{"formula": "α-cristobalite SiO2(101) surface with a coverage of 4.9 F/nm²", "case": "etch step (*O)2SiF2 + HF(g) → (*O)SiF3 + *OH (HF breaking the Si-O back bond; once the site has reacted with 1 HF), 1.63 nm² surface cell", "xc": "RPBE//r²SCAN+rVV10", "remark": "r2SCAN+rVV10 missed its lab check on barriers", "forward barrier from the adsorbed state [eV]": 1.19, "relative TS energy (separated reactants = 0) [eV]": 1.28, "reverse barrier [eV]": 1.14, "overall barrier height (largest energy of any state relative to any preceding state) [eV]": 1.28}
{"formula": "Si(100)-(2×1), with one H on each dimer atom", "case": "etch step (*Ge)2(*GeH)SiH + H(g) → (*Ge)(*GeH)SiH2 + *Ge• (H• breaking the Si-Ge back bond, from the Si side; Ge in place of three of the site's Si neighbours), 1.18 nm² cell", "xc": "r²SCAN+rVV10", "remark": "this method missed its lab check on barriers; no saddle was found; semilocal DFT tends to lower or remove radicals' barriers", "activation barrier relative to the initial state [eV]": 0.00}